Relaxed structures from a DFT study of EtSH adsorbed on GaAs(110), with one OH on each top Ga and one H on each top As

They can include metastable forms and reference structures, such as a clean host or a free molecule. Learned potentials proposed many of the starting structures, and made any amorphous part.

A slab (As30C2Ga30H30O12S), relaxed in r2SCAN+rVV10 with the first 42 atoms held:
105
Lattice="11.9803 0 0 0 11.2952 0 0 0 33" pbc="T T F"
H 0.693 4.458 5.005
H 4.683 4.457 5.003
H 8.671 4.458 5
H 0.688 10.106 5.002
H 4.677 10.106 5
H 8.676 10.107 5.001
O 3.862 4.509 5.504
O 7.853 4.507 5.505
O 11.853 4.505 5.507
O 3.858 10.156 5.505
O 7.857 10.155 5.505
O 11.848 10.156 5.504
H 2.028 2.266 5.864
H 6.022 2.264 5.863
H 10.014 2.266 5.864
H 2.027 7.912 5.863
H 6.022 7.912 5.863
H 10.016 7.911 5.863
Ga 0.007 5.607 6.942
Ga 4 5.609 6.94
Ga 7.993 5.608 6.941
Ga 0.006 11.257 6.94
Ga 3.999 11.257 6.94
Ga 7.994 11.256 6.94
As 2.003 1.36 7.065
As 5.997 1.359 7.064
As 9.991 1.36 7.066
As 2.004 7.007 7.065
As 5.997 7.007 7.065
As 9.991 7.006 7.065
Ga 1.995 2.848 9.015
Ga 5.989 2.847 9.014
Ga 9.982 2.848 9.015
As 0 4.254 8.992
As 3.993 4.253 8.988
As 7.986 4.253 8.988
Ga 1.995 8.495 9.015
Ga 5.989 8.495 9.014
Ga 9.983 8.493 9.014
As -0.001 9.901 8.988
As 3.993 9.901 8.988
As 7.987 9.9 8.988
Ga 3.994 0.007 10.989
Ga 7.987 0 10.996
Ga 11.976 0.007 10.988
As 1.996 1.417 11.001
As 5.992 1.42 10.989
As 9.981 1.42 10.997
Ga 0.002 5.635 11.008
Ga 3.985 5.648 10.994
Ga 7.991 5.657 10.986
As 1.992 7.061 10.983
As 5.987 7.061 10.994
As 9.989 7.061 10.993
Ga 5.991 2.889 12.937
Ga 1.993 8.505 12.943
Ga 1.998 2.811 13.012
Ga 9.979 2.839 12.988
As 0.006 4.236 13.021
As 3.976 4.257 13.004
As 7.998 4.268 12.989
Ga 5.988 8.489 12.975
Ga 9.982 8.489 12.973
As 3.997 9.901 12.989
As 7.985 9.898 13.004
As 11.974 9.898 12.982
As 9.992 1.34 14.935
As 6 1.422 14.873
As 2.001 7.033 14.887
As 5.994 7 14.928
As 9.99 7.006 14.929
As 2.004 1.292 14.97
Ga 3.982 5.624 15.049
Ga 7.993 5.606 15.047
Ga 4.059 11.259 15.032
Ga 7.958 11.283 15.036
Ga 0.016 5.624 15.053
Ga 11.968 11.187 15.061
H 10.009 2.247 16.137
H 6.021 2.306 16.09
H 6.013 7.908 16.127
H 10.032 7.923 16.122
H 2.004 7.974 16.059
H 2.028 2.205 16.167
O 11.786 9.972 16.383
O 3.771 4.544 16.494
O 7.861 4.489 16.471
O 11.917 4.571 16.527
O 4.237 10.155 16.472
O 7.616 10.232 16.483
H 5.152 10.163 16.788
H 0.803 4.458 16.933
H 4.583 4.439 17
H 8.668 4.461 16.995
H 8.403 10.015 16.992
H 0.34 10.182 17.172
H 3.602 7.84 17.907
H 2.868 10.163 17.918
H 1.066 8.013 18.008
H 2.868 6.467 18.743
C 3.034 7.546 18.793
C 1.71 8.284 18.848
S 1.906 10.102 18.875
H 3.643 7.768 19.67
H 1.163 8.046 19.762

A slab (As30C2Ga30H30O12S), relaxed in r2SCAN+rVV10 with the first 42 atoms held:
105
Lattice="11.9803 0 0 0 11.2952 0 0 0 33" pbc="T T F"
H 0.693 4.458 5.005
H 4.683 4.457 5.003
H 8.671 4.458 5
H 0.688 10.106 5.002
H 4.677 10.106 5
H 8.676 10.107 5.001
O 3.862 4.509 5.504
O 7.853 4.507 5.505
O 11.853 4.505 5.507
O 3.858 10.156 5.505
O 7.857 10.155 5.505
O 11.848 10.156 5.504
H 2.028 2.266 5.864
H 6.022 2.264 5.863
H 10.014 2.266 5.864
H 2.027 7.912 5.863
H 6.022 7.912 5.863
H 10.016 7.911 5.863
Ga 0.007 5.607 6.942
Ga 4 5.609 6.94
Ga 7.993 5.608 6.941
Ga 0.006 11.257 6.94
Ga 3.999 11.257 6.94
Ga 7.994 11.256 6.94
As 2.003 1.36 7.065
As 5.997 1.359 7.064
As 9.991 1.36 7.066
As 2.004 7.007 7.065
As 5.997 7.007 7.065
As 9.991 7.006 7.065
Ga 1.995 2.848 9.015
Ga 5.989 2.847 9.014
Ga 9.982 2.848 9.015
As 0 4.254 8.992
As 3.993 4.253 8.988
As 7.986 4.253 8.988
Ga 1.995 8.495 9.015
Ga 5.989 8.495 9.014
Ga 9.983 8.493 9.014
As -0.001 9.901 8.988
As 3.993 9.901 8.988
As 7.987 9.9 8.988
Ga 0.003 0.001 10.994
As 1.999 1.413 10.992
As 5.991 1.408 10.983
As 9.984 1.416 10.992
Ga 3.996 5.648 10.995
Ga 0.002 5.659 10.989
Ga 7.982 5.651 10.993
As 2 7.065 10.995
As 5.99 7.067 10.997
As 9.982 7.065 10.991
Ga 3.994 11.29 10.998
Ga 7.987 11.293 10.994
Ga 9.983 2.876 12.949
Ga 1.986 2.846 12.967
Ga 6 2.818 12.969
As 4.001 4.226 12.988
As 0.004 4.269 12.992
As 7.976 4.26 12.999
Ga 1.998 8.48 12.987
Ga 5.999 8.478 12.992
Ga 9.987 8.511 12.959
As 0.01 9.904 13.003
As 3.998 9.881 13.001
As 7.986 9.903 13.005
As 5.994 1.323 14.913
As 1.998 1.365 14.916
As 9.99 1.407 14.891
As 2.018 6.978 14.934
As 9.989 7.031 14.903
Ga 4.018 5.558 15.03
Ga 11.966 5.622 15.045
As 6.001 6.987 14.95
Ga 3.975 11.221 15.043
Ga 11.96 11.287 15.037
Ga 8.014 5.606 15.06
Ga 8.027 11.269 15.051
H 2.024 2.277 16.113
H 6.017 2.292 16.063
H 10.018 2.302 16.099
H 2.069 7.892 16.129
H 5.977 7.908 16.142
H 10.012 7.931 16.108
O 3.957 4.363 16.41
O 3.832 10.036 16.406
O 8.017 4.499 16.497
O 11.721 4.551 16.493
O 8.085 10.205 16.516
O 11.711 10.236 16.499
H 8.889 4.469 16.907
H 0.559 9.989 16.923
H 8.985 10.152 16.858
H 0.561 4.344 16.953
H 4.38 4.703 17.205
H 3.831 10.537 17.236
H 4.38 2.213 17.594
H 6.204 0.171 17.745
H 6.987 2.574 18.096
S 4.246 1.321 18.596
C 5.976 0.733 18.652
H 7.995 1.396 18.937
C 6.993 1.831 18.896
H 5.973 0.011 19.472
H 6.8 2.347 19.837

A slab (As30C2Ga30H30O12S), relaxed in r2SCAN+rVV10 with the first 42 atoms held:
105
Lattice="11.9803 0 0 0 11.2952 0 0 0 33" pbc="T T F"
H 0.693 4.458 5.005
H 4.683 4.457 5.003
H 8.671 4.458 5
H 0.688 10.106 5.002
H 4.677 10.106 5
H 8.676 10.107 5.001
O 3.862 4.509 5.504
O 7.853 4.507 5.505
O 11.853 4.505 5.507
O 3.858 10.156 5.505
O 7.857 10.155 5.505
O 11.848 10.156 5.504
H 2.028 2.266 5.864
H 6.022 2.264 5.863
H 10.014 2.266 5.864
H 2.027 7.912 5.863
H 6.022 7.912 5.863
H 10.016 7.911 5.863
Ga 0.007 5.607 6.942
Ga 4 5.609 6.94
Ga 7.993 5.608 6.941
Ga 0.006 11.257 6.94
Ga 3.999 11.257 6.94
Ga 7.994 11.256 6.94
As 2.003 1.36 7.065
As 5.997 1.359 7.064
As 9.991 1.36 7.066
As 2.004 7.007 7.065
As 5.997 7.007 7.065
As 9.991 7.006 7.065
Ga 1.995 2.848 9.015
Ga 5.989 2.847 9.014
Ga 9.982 2.848 9.015
As 0 4.254 8.992
As 3.993 4.253 8.988
As 7.986 4.253 8.988
Ga 1.995 8.495 9.015
Ga 5.989 8.495 9.014
Ga 9.983 8.493 9.014
As -0.001 9.901 8.988
As 3.993 9.901 8.988
As 7.987 9.9 8.988
Ga 3.985 0.006 10.993
Ga 7.99 0.013 10.983
As 1.99 1.423 10.992
As 5.987 1.413 10.993
As 9.991 1.417 10.999
Ga 7.989 5.637 11.003
Ga 11.971 5.65 10.998
Ga 3.999 5.655 10.987
As 1.995 7.057 10.988
As 5.995 7.064 10.988
As 9.979 7.063 10.991
Ga 0.001 11.288 11.002
Ga 1.991 2.897 12.939
Ga 5.984 8.524 12.943
Ga 5.982 2.828 12.982
Ga 9.998 2.822 13
As 7.99 4.224 13.007
As 4.008 4.262 12.988
As 11.964 4.275 13.015
Ga 2.002 8.464 12.98
Ga 9.978 8.486 12.972
As 0.007 9.882 13.01
As 3.978 9.909 13.002
As 7.991 9.904 12.975
As 5.991 1.331 14.939
As 1.998 1.444 14.882
As 2.013 6.967 14.929
As 5.996 7.048 14.877
As 9.967 7.008 14.926
As 10.009 1.306 14.957
Ga 4.037 5.605 15.043
Ga 7.961 5.621 15.022
Ga 7.992 11.215 15.032
Ga 0.076 11.256 15.048
Ga 3.94 11.293 15.037
Ga 11.968 5.605 15.094
H 6.013 2.248 16.132
H 10.032 2.227 16.149
H 1.993 2.337 16.093
H 2.064 7.922 16.086
H 6.051 7.937 16.09
H 9.879 7.946 16.099
O 11.854 4.33 16.379
O 7.894 10.001 16.384
O 4.135 4.525 16.494
O 7.693 4.57 16.484
O 0.3 10.194 16.515
O 3.582 10.251 16.495
H 5.04 4.497 16.83
H 1.231 10.231 16.778
H 8.502 4.404 16.977
H 4.372 9.948 16.951
H 11.965 4.753 17.239
H 8.351 10.281 17.182
H 11.829 8.481 17.529
H 2.441 5.713 18.183
S 11.898 7.327 18.236
H 2.157 8.197 18.215
C 1.598 7.576 18.918
C 2.281 6.237 19.127
H 3.255 6.381 19.599
H 1.689 5.593 19.781
H 1.509 8.127 19.855

A slab (As30C2Ga30H30O12S), relaxed in r2SCAN+rVV10 with the first 42 atoms held:
105
Lattice="11.9803 0 0 0 11.2952 0 0 0 33" pbc="T T F"
H 0.693 4.458 5.005
H 4.683 4.457 5.003
H 8.671 4.458 5
H 0.688 10.106 5.002
H 4.677 10.106 5
H 8.676 10.107 5.001
O 3.862 4.509 5.504
O 7.853 4.507 5.505
O 11.853 4.505 5.507
O 3.858 10.156 5.505
O 7.857 10.155 5.505
O 11.848 10.156 5.504
H 2.028 2.266 5.864
H 6.022 2.264 5.863
H 10.014 2.266 5.864
H 2.027 7.912 5.863
H 6.022 7.912 5.863
H 10.016 7.911 5.863
Ga 0.007 5.607 6.942
Ga 4 5.609 6.94
Ga 7.993 5.608 6.941
Ga 0.006 11.257 6.94
Ga 3.999 11.257 6.94
Ga 7.994 11.256 6.94
As 2.003 1.36 7.065
As 5.997 1.359 7.064
As 9.991 1.36 7.066
As 2.004 7.007 7.065
As 5.997 7.007 7.065
As 9.991 7.006 7.065
Ga 1.995 2.848 9.015
Ga 5.989 2.847 9.014
Ga 9.982 2.848 9.015
As 0 4.254 8.992
As 3.993 4.253 8.988
As 7.986 4.253 8.988
Ga 1.995 8.495 9.015
Ga 5.989 8.495 9.014
Ga 9.983 8.493 9.014
As -0.001 9.901 8.988
As 3.993 9.901 8.988
As 7.987 9.9 8.988
Ga 0.008 -0.001 10.997
Ga 7.996 0.027 10.977
As 2.012 1.401 10.98
As 5.965 1.39 10.967
As 9.995 1.423 10.993
Ga 0.012 5.647 11.004
Ga 3.983 5.666 10.977
Ga 7.981 5.661 10.99
As 2 7.079 11.014
As 5.98 7.079 10.995
As 9.986 7.053 10.993
Ga 3.974 11.216 11.053
Ga 5.87 8.685 12.846
Ga 5.984 2.831 12.917
Ga 1.998 2.774 12.989
Ga 9.982 2.816 12.997
As 0.011 4.213 13.002
As 3.984 4.224 12.978
As 7.986 4.24 12.994
Ga 9.977 8.488 12.962
Ga 2.133 8.563 12.97
As 0.025 9.841 12.97
As 7.985 9.906 12.958
As 3.975 10.128 13.213
As 6.007 7.186 14.762
As 9.973 1.274 14.918
Ga 4.102 5.717 14.891
As 2.031 6.992 14.94
As 10.002 6.981 14.925
As 1.928 1.415 15.046
As 6.014 1.518 14.969
Ga 0.032 5.561 15.028
Ga 7.913 5.707 14.953
Ga 0.025 11.163 15.001
Ga 7.883 11.257 14.989
H 6.594 2.581 15.875
H 1.373 2.481 15.969
H 5.963 7.974 16.042
H 10.025 2.182 16.123
H 10.022 7.888 16.129
Ga 4.003 0.822 16.228
H 2.082 7.867 16.165
O 11.939 4.399 16.429
O 11.898 9.976 16.378
O 4.696 4.8 16.523
O 7.358 4.852 16.508
O 7.529 10.271 16.485
H 5.698 4.751 16.595
H 5.178 10.184 16.715
H 8.295 9.806 16.835
O 4.236 10.403 16.755
H 4.309 3.955 16.936
H 7.982 4.235 16.902
H 0.435 10.246 17.142
H 0.211 4.796 17.267
S 3.784 2.293 17.965
H 6.164 1.9 18.167
C 5.345 1.987 18.886
H 5.062 11.16 19.159
H 5.519 2.887 19.479
C 5.26 0.751 19.762
H 6.203 0.606 20.296
H 4.459 0.851 20.495
